Simulation summary

At the HSE03 level, Rh2ZnPdBi8 (I4/mmm) shows a density of states N(E) averaged over approximately EF ± 0.4 eV of 0.308 states/eV per atom.
At the r²SCAN+D3(BJ)-ATM level, TaAlW2Mo2 (I4/mmm) shows a density of states N(E) averaged over approximately EF ± 0.4 eV of 0.833 states/eV per atom.